DFT results

compound & space group & functional & remark & formation energy [eV per atom] \\
\hline
Cd4SnSe5 & I4/mmm & WC & doubtful: it includes the strain energy of another functional's geometry & -0.5 \\
AgNiW2 & Pmmm, No. 47 & r2SCAN & - & 0.5 \\
Cd5S4Se & R3m & PBEsol & - & -0.6 \\
Pb2ZrTiO6 & R3m & PBE & doubtful: it includes the strain energy of another functional's geometry & -2.4 \\
CrZn13 & C2/m & SevenNet-l3i5 (machine-learned potential) & - & 0.0 \\
AlCoRuSn & P4mm, No. 99 & MACE-MPA-0 (machine-learned potential) & - & -0.3 \\
GaLiS2 & Pmmm, No. 47 & PBEsol & - & -0.6 \\
AgCCd2Cl & P4/mmm, No. 123 & r2SCAN & - & 0.2 \\
AsCu2Mn2P & P4mm, No. 99 & PET-OMat-S (machine-learned potential) & - & -0.1 \\
Fe12P7Sm2 & P-6, No. 174 & PBE & - & -0.7 \\
AuBiSn2O6 & Pmm2 & MACE-MPA-0 (machine-learned potential) & - & -1.2 \\
C3Si2Zn2 & R3m, No. 160 & PBEsol & - & 0.4 \\
Ba2Ti2O5S & Pmm2 & PBE & - & -2.7 \\
Ti3Si & P42/n & MACE-MPA-0 (machine-learned potential) & - & -0.5 \\
NaNdO2 & I41/amd, No. 141 & MACE-MPA-0 (machine-learned potential) & - & -2.8 \\
Ge2O6SiZr & Pmm2, No. 25 & LDA & doubtful: it includes the strain energy of another functional's geometry & -2.4 \\